Simulation summary

## monoclinic Ga₂O₃, vacancy on the gallium sublattice paired with substitutional sulfur on the oxygen site, Ga site with 4 O neighbours at a mean 1.84 Å and O site with 3 Ga neighbours at a mean 1.91 Å, magnetic moment 1 μ_B at q = -2 and 0 μ_B at q = -3
HISS results
remark: one charge is never the lowest (negative U); the host also self-traps holes; such barriers missed their lab check, and real ones can be far lower
Marcus capture barrier (hole capture at charge -3): 1.58 eV

## 4H-SiC (P63mc), S on C's site next to a vacancy of C, on the hexagonal site of C and the quasi-cubic site of C, net spin 1 μB at charge +3 and 0 μB at charge +2
DD-r2SCAN results
remark: the pair isn't bound at some charges; such barriers missed their lab check, and real ones can be far lower
Marcus capture barrier (electron capture at charge +3): 1.91 eV
classical capture barrier from the configuration-coordinate curves (hole capture at charge +2): 0.02 eV
Marcus capture barrier (hole capture at charge +2): 0.01 eV

## monoclinic HfO₂ (P2₁/c), substitutional tantalum on the hafnium site paired with substitutional nitrogen on the oxygen site, oxygen site having 3 hafnium neighbours, mean distance 2.08 Å, excess of spin-up over spin-down worth 1 μB at charge +3 and 0 μB at charge +2, charge +3 relaxed to a metastable form
DFT (r2SCAN) results
remark: one charge is never the lowest (negative U); the pair isn't bound at some charges; from an extrapolated curve; such barriers missed their lab check, and real ones can be far lower
Marcus capture barrier (electron capture at charge +3): 1.72 eV

## MgO (Fm-3m), interstitial O, net spin 0 μB at charge 0 and 1 μB at charge -1
DD-r2SCAN results
remark: a lower electronic state was found; one charge is never the lowest (negative U); other motions may carry the capture; from an extrapolated curve; such barriers missed their lab check, and real ones can be far lower
Marcus capture barrier (hole capture at charge -1): 0.34 eV

## bixbyite In₂O₃ (Ia3̄), vacancy on the indium sublattice paired with substitutional fluorine on the oxygen site, 6-fold O-coordinated In site, mean distance 2.19 Å, total magnetic moment 2 μB for q = +2 and 1 μB for q = +1
DD-r2SCAN results
remark: the same atoms are lower as another defect; the host also self-traps holes; such barriers missed their lab check, and real ones can be far lower
Marcus capture barrier (hole capture at charge +1): 0.00 eV

## diamond cubic Si (Fd-3m), In on Si's site next to S on Si's site, net spin 0 μB at charge +1 and 1 μB at charge 0
DD-r2SCAN results
remark: such barriers missed their lab check, and real ones can be far lower
Marcus capture barrier (electron capture at charge +1): 0.22 eV

## HfZrO₄ (Pc), substitutional chromium on the hafnium site, net spin moment: 3 μB for charge -1, 4 μB for charge -2
DD-r2SCAN results
remark: the host also self-traps holes; such barriers missed their lab check, and real ones can be far lower
Marcus capture barrier (hole capture at charge -2): 1.70 eV

## hexagonal La₂O₃, substitutional carbon on the lanthanum site, spin-polarized, total moment 0 μB at charge state -1 and 1 μB at charge state -2, not the lowest-energy structure but a metastable one at charge state -1
hybrid DFT (HSE06) results
remark: it has rearranged away from the named sites; one charge is never the lowest (negative U); the same atoms are lower as another defect; the host also self-traps holes; from an extrapolated curve; such barriers missed their lab check, and real ones can be far lower
Marcus capture barrier (hole capture at charge -2): 1.92 eV